Calculated properties

* zirconium sulfide (Zr2S) (P6_3/mmc), point defect Hf_Zr, 1 in every 16 substituted: r2SCAN+SOC substitution energy 0.1 eV
* cobalt indium selenide (Co4InSe8) (I-4m2), point defect S_Se (3-fold site), 1 in every 16 substituted: DFT (r2SCAN) density of states within about 0.4 eV of the Fermi level 0.555 states/eV per atom
* Al6S2OSe6 (Imm2): DFT (r2SCAN) energy of formation -1.3 eV/atom
* Ti-W compound Ti2W5 (R-3m): MACE-MPA-0 (machine-learned potential) energy of formation -0.1 eV/atom
* W3CrCN3 (P3m1): DFT (r2SCAN) density of states within about 0.4 eV of the Fermi level 0.513 states/eV per atom
* IrAgCu6 (P4/mmm), neutral Ag vacancy, 32-atom cell, from the pure elements: DFT (r2SCAN) defect formation energy 1.4 eV
* Ta3W4N7 (P-6m2): rev-vdW-DF2 density of states within about 0.4 eV of the Fermi level 0.420 states/eV per atom
* strontium chloride (SrCl4) (P-1), point defect Te_Cl (site 3 of 4), 1 in every 24 substituted: TM net spin moment of the cell 1 μB, largest spin moment on one atom 0.463 μB
* Pb4SnSe2Te3 (Cm), (010)-oriented surface, 8.9 Å thin film: hybrid DFT (HSE06) electron affinity 3.6 eV
* InGaNAs (R3m), (11-20)-oriented surface, 3.7 Å thin film: r2SCAN+D3(BJ) ionization energy 5.5 eV
* calcium platinum copper phosphide (Ca2Pt7CuP3) (I-4m2), neutral point defect V_Pt (site 2 of 4), 26 atoms per supercell: DFT (r2SCAN) mean outward shift of the defect site's first shell of neighbours 0.020 Å, largest shift of a host atom 0.037 Å
* Zn2CdHgTeSe3 (Cm): hybrid DFT (HSE06) calculated band gap 1.2 eV
* Ga5PAs2Sb2 (I-4m2): DFT (r2SCAN) mean electron mass 0.05 m_e
* Hf3Ti2TaN6 (C2/m), (010) surface, 9.3 Å film: DFT (r2SCAN) work function 3.1 eV
* Sn2PbGeSeTe3 (Pm): PBE0 (remark: doubtful) calculated band gap 1.1 eV
* orthorhombic PtSi (Pnma), Sc substituting for Pt, 1 in 16: rev-vdW-DF2 (remark: doubtful: it includes the strain energy of another functional's geometry) substitution energy 0.4 eV